Simulation summary

[DFT-r2SCAN] Ga3Ge3RuSi2AsO8 in R3: mean atomic volume = 14.2 Å3/atom
[r2SCAN+rVV10] Ta(BO3)(TeO3) in P31c: mean atomic volume = 12.6 Å3/atom
[r2SCAN+rVV10] Bi4Cd in R-3m: mean atomic volume = 32.1 Å3/atom
[r2SCAN+U] MgMnO2 in R-3m: mean atomic volume = 10.1 Å3/atom
[r2SCAN+rVV10] CaPbSe2 in R-3m: mean atomic volume = 27.5 Å3/atom
[DFT-r2SCAN] ScAlCTe in Pna21: mean atomic volume = 20.1 Å3/atom
[r2SCAN+rVV10] As2GeSn in R3m: mean atomic volume = 26.4 Å3/atom
[r2SCAN+rVV10] CsIn3S5 in P21/c: mean atomic volume = 30.2 Å3/atom
[DFT-r2SCAN] CoCuGe2Zr2 in I-42d: mean atomic volume = 17.0 Å3/atom
[vdW-DF-cx] GeO5Sb2 in Cmc21: mean atomic volume = 14.1 Å3/atom
[DFT-r2SCAN] Be2SiC2 in P42/nmc: mean atomic volume = 8.2 Å3/atom
[DFT-r2SCAN] Mg2Be2Al2Te7 in C2: mean atomic volume = 29.6 Å3/atom
[r2SCAN+U] Ca2O7V2 in P-1: mean atomic volume = 14.8 Å3/atom
[DFT-r2SCAN] Ga3N3OZn in P3m1: mean atomic volume = 11.5 Å3/atom
[r2SCAN+rVV10] As7Ba11InSb2 in Iba2: mean atomic volume = 34.8 Å3/atom
[PBE0] Ba4C3Ca2N6O9Si3 in C2/c: mean atomic volume = 16.7 Å3/atom